First-principles data

According to a mean-field microkinetic model on RPBE//rev-vdW-DF2 (worse than guessing on published processes), thermally activated (plasma-free) ALD of Al$_{3}$Ti on Al$_{3}$Ti(110) with Al termination, half-cycles in the order TiBr$_{4}$, Al(C$_{2}$H$_{5}$)$_{3}$ (doses: 10 Pa for 2 s then 100 Pa for 10 s, with 5 s purges) (remark: this model missed its lab check; saturation is unsure, as dense layers rebuild the surface; no growth of Al3Ti, with solid TiC favoured; that may be false, as this functional puts deposition too far uphill; not yet steady) has a net Al GPC at 100 °C of -0.11 atoms/nm² and a net Ti GPC at 100 °C of 0.00 atoms/nm².
At the a mean-field microkinetic model on optB88-vdW//rev-vdW-DF2 (worse than guessing on published processes) level, thermal ALD of Al3Sc on Al/Sc-terminated Al3Sc(111) from ScCp3, then Al(CH3CH(CH2)CH3)3 (doses: 10 Pa for 2 s then 100 Pa for 10 s, with 5 s purges) (remark: this model missed its lab check; the precursor already loosens a ligand as it lands; the model has no sink for the precursor's carbon, so any that stays limits growth; no growth of Al3Sc, with solid C favoured; that may be false, as this functional puts deposition too far uphill; the co-reactant alone keeps depositing its own metal; not yet steady) shows a net Al GPC at 400 °C of 0.00 atoms/nm² and a net Sc GPC at 400 °C of 0.00 atoms/nm².
According to a mean-field microkinetic model on rev-vdW-DF2 (worse than guessing on published processes), thermal ALD of CuAl2 on Al-terminated θ-CuAl2(001) from Cu(dmap)2, then Al(N(CH3)2)3, then H2 (doses: 10 Pa for 2 s then 100 Pa for 10 s then 100 Pa for 10 s, with 5 s purges, dmap: 1-dimethylamino-2-propoxide) (remark: this model missed its lab check; the precursor already loosens a ligand as it lands; the model has no sink for the precursor's carbon, so any that stays limits growth; saturation is unsure, as dense layers rebuild the surface; no growth of CuAl2, with solid Al2O3 favoured; that may be false, as this functional puts deposition too far uphill) has a net Al GPC at 400 °C of 0.00 atoms/nm² and a net Cu GPC at 400 °C of 0.15 atoms/nm².
According to a mean-field microkinetic model on rev-vdW-DF2 (worse than guessing on published processes), thermal ALD growth of CoAl on aluminum/cobalt-terminated CoAl(110) by successive exposures to Co(N,N'-dimethylacetamidinate)2, Al(CH$_{3}$)$_{2}$Cl and then H$_{2}$ (doses: 10 Pa for 2 s then 100 Pa for 10 s then 100 Pa for 10 s, with 5 s purges, Me-amd: N,N'-dimethylacetamidinate) (remark: this model missed its lab check; the model has no sink for the precursor's carbon, so any that stays limits growth; no growth of CoAl; that may be false, as this functional puts deposition too far uphill; a gap in growth may be false, as a full layer can jam in the model) has a net Al GPC at 200 °C of 0.060 atoms/nm² and a net Co GPC at 200 °C of 0.060 atoms/nm².
According to a mean-field microkinetic model on optB88-vdW//rev-vdW-DF2 (worse than guessing on published processes), thermal atomic layer deposition of RuAl from sequential pulses of RuH$_{2}$(PF$_{3}$)$_{4}$, Al(N(CH$_{3}$)$_{2}$)3 and H$_{2}$ on the Al-terminated RuAl(100) surface (doses: 10 Pa for 2 s then 100 Pa for 10 s then 100 Pa for 10 s, with 5 s purges) (remark: this model missed its lab check; growth from the precursor alone may be false; no growth of RuAl, with solid C favoured; that may be false, as this functional puts deposition too far uphill; not yet steady) has a net Al GPC at 200 °C of 0.00 atoms/nm² and a net Ru GPC at 200 °C of 0.010 atoms/nm².
At the a mean-field microkinetic model on optB88-vdW//rev-vdW-DF2 (worse than guessing on published processes) level, the IrAl film grown by thermal ALD from sequential IrF$_{6}$ and Al(C$_{2}$H$_{5}$)$_{3}$ exposures, in that order, on Al/Ir-terminated IrAl(110) (doses: 10 Pa for 2 s then 100 Pa for 10 s, with 5 s purges) (remark: this model missed its lab check; saturation is unsure, as dense layers rebuild the surface; no growth of IrAl, with solid AlF3 favoured; that may be false, as this functional puts deposition too far uphill) shows a net Al GPC at 200 °C of 0.00 atoms/nm², a net Ir GPC at 200 °C of 0.00 atoms/nm², a net Al GPC at 300 °C of 0.00 atoms/nm² and a net Ir GPC at 300 °C of 0.00 atoms/nm².
According to a mean-field microkinetic model on rev-vdW-DF2 (worse than guessing on published processes), thermal ALD of RhAl on Al/Rh-terminated RhAl(110) from Rh(CH2CHCH2)(CO)2, then Al(CH3)3, then H2 (doses: 10 Pa for 2 s then 100 Pa for 10 s then 100 Pa for 10 s, with 5 s purges) (remark: this model missed its lab check; the model has no sink for the precursor's carbon, so any that stays limits growth; growth, off the film's composition; the amount may depend on the film's assumed reach; the co-reactant alone keeps depositing its own metal; the cycles swing, perhaps falsely, and their mean is taken) has a net Al GPC at 400 °C of 19 atoms/nm² and a net Rh GPC at 400 °C of 7.8 atoms/nm².
According to a mean-field microkinetic model on r²SCAN+rVV10//rev-vdW-DF2 (worse than guessing on published processes), Al$_{3}$Ta thermal ALD on Al-terminated Al$_{3}$Ta(110) with a TaCp(CO)4/purge/Al(C$_{2}$H$_{5}$)$_{3}$/purge cycle (doses: 10 Pa for 2 s then 100 Pa for 10 s, with 5 s purges) (remark: this model missed its lab check; the model has no sink for the precursor's carbon, so any that stays limits growth; no growth of Al3Ta, with solid C favoured; that may be false, as this functional puts deposition too far uphill; the co-reactant alone keeps depositing its own metal; not yet steady) has a net Al GPC at 300 °C of 0.15 atoms/nm² and a net Ta GPC at 300 °C of 0.00 atoms/nm².
At the a mean-field microkinetic model on RPBE//rev-vdW-DF2 (worse than guessing on published processes) level, thermal ALD of NiAl on Al/Ni-terminated NiAl(110) from Ni(tmeda)Cl2, then AlCl3, then H2 (doses: 10 Pa for 2 s then 100 Pa for 10 s then 100 Pa for 10 s, with 5 s purges, tmeda: tetramethylethylenediamine) (remark: this model missed its lab check; the model has no sink for the precursor's carbon, so any that stays limits growth; the precursor may be bound too weakly, as this method favours another spin; no growth of NiAl; that may be false, as this functional puts deposition too far uphill) shows a net Al GPC at 100 °C of 0.00 atoms/nm² and a net Ni GPC at 100 °C of 0.00 atoms/nm².
At the a mean-field microkinetic model on RPBE//rev-vdW-DF2 (worse than guessing on published processes) level, three-step thermal ALD of TiAl on aluminum-terminated γ-phase TiAl(110) with TiF$_{4}$, Al(CH$_{3}$)$_{2}$Cl and H$_{2}$ dosed in that order (doses: 10 Pa for 2 s then 100 Pa for 10 s then 100 Pa for 10 s, with 5 s purges) (remark: this model missed its lab check; saturation is unsure, as dense layers rebuild the surface; no growth of TiAl, with solid C favoured; that may be false, as this functional puts deposition too far uphill; the co-reactant alone keeps depositing its own metal; not yet steady) shows a net Al GPC at 400 °C of 0.34 atoms/nm² and a net Ti GPC at 400 °C of 0.00 atoms/nm².